DFT results

Calculations on La3Pt4Ge4 (Immm) with r2SCAN yield an average volume per atom of 21.4 Å³/atom.
Calculations on Rb7GdFe6O2(PO4)8 (P-1) with r2SCAN+U yield an average volume per atom of 14.8 Å³/atom.
With r2SCAN, we obtain for YSc5In3 (P63/mcm) an average volume per atom of 24.0 Å³/atom.
With r2SCAN+rVV10, we obtain for FrTl5Br6 (C2/m) an average volume per atom of 37.9 Å³/atom.